First-principles data

trigonal BaAl₂Ge₂ in P3̄m1; r2SCAN; density: 4.50 g/cc; decomposition energy ΔEd (compound minus competing phases): 17 meV atom⁻¹; cohesive energy: 3.87 eV/atom; N(EF): 0.07 per eV per atom
BeZrN2 in Cm; r2SCAN; density: 4.85 g/cc; cohesive energy: 6.16 eV/atom
monoclinic ordered Mg₀.₅HgZn₀.₅Ga₃As₃Se₂ in Pm; r²SCAN+rVV10; density: 5.80 g/cc; decomposition energy ΔEd (compound minus competing phases): 39 meV atom⁻¹; cohesive energy: 3.14 eV/atom
CdZnS2 in I-42d; r²SCAN+rVV10; density: 4.57 g/cc; decomposition energy ΔEd (compound minus competing phases): 6 meV atom⁻¹; cohesive energy: 3.15 eV/atom
hexagonal CoSn in P6₃/mmc; r2SCAN; density: 8.53 g/cc; decomposition energy ΔEd (compound minus competing phases): 86 meV atom⁻¹; cohesive energy: 3.91 eV/atom; N(EF): 0.51 per eV per atom
In17RuMo2SbO36 in P1; r2SCAN; density: 7.05 g/cc; decomposition energy ΔEd (compound minus competing phases): 45 meV atom⁻¹; cohesive energy: 4.66 eV/atom
Cr2Mo3O12 in R-3; r²SCAN+U; density: 3.42 g/cc; decomposition energy ΔEd (compound minus competing phases): -20 meV atom⁻¹
monoclinic Lu₄Sc₂Hf₄C₈Bi in P2/m; r2SCAN; density: 9.79 g/cc; decomposition energy ΔEd (compound minus competing phases): 42 meV atom⁻¹; cohesive energy: 6.78 eV/atom; N(EF): 0.18 per eV per atom
monoclinic CaLu₂ZrTe₆ in C2/m; r²SCAN+rVV10; density: 6.38 g/cc; decomposition energy ΔEd (compound minus competing phases): 35 meV atom⁻¹; cohesive energy: 4.68 eV/atom
orthorhombic W₂NiRu in Pmmn; r2SCAN; density: 15.77 g/cc; decomposition energy ΔEd (compound minus competing phases): 85 meV atom⁻¹; cohesive energy: 6.68 eV/atom; N(EF): 0.65 per eV per atom
tetragonal Hf₄Ge₅Se₅ in I4/mmm; r²SCAN+rVV10; density: 9.01 g/cc; decomposition energy ΔEd (compound minus competing phases): 120 meV atom⁻¹; cohesive energy: 5.23 eV/atom; N(EF): 0.19 per eV per atom
hexagonal CaTe in P6₃/mmc; r2SCAN; density: 4.24 g/cc; decomposition energy ΔEd (compound minus competing phases): 40 meV atom⁻¹; cohesive energy: 4.06 eV/atom; vs measured: CaTe (B1, Fm-3m): density 4.33 g/cm³; CaTe (Fm-3m): cohesive energy 662 kJ/mol (heats of formation)
triclinic EuHg₆P₁₆Se in P1; r²SCAN+rVV10; density: 6.13 g/cc; decomposition energy ΔEd (compound minus competing phases): 107 meV atom⁻¹; cohesive energy: 2.85 eV/atom
rhombohedral Sr₃SnSeS₃ in R3m; r2SCAN; density: 4.06 g/cc; decomposition energy ΔEd (compound minus competing phases): 24 meV atom⁻¹; cohesive energy: 4.44 eV/atom
hexagonal Hf₂Sb in P6₃/mmc; r2SCAN; density: 12.41 g/cc; decomposition energy ΔEd (compound minus competing phases): 206 meV atom⁻¹; cohesive energy: 5.41 eV/atom; N(EF): 1.00 per eV per atom
orthorhombic Ti₃O₃N₂ in Cmcm; r2SCAN; density: 3.99 g/cc; decomposition energy ΔEd (compound minus competing phases): 14 meV atom⁻¹; cohesive energy: 6.62 eV/atom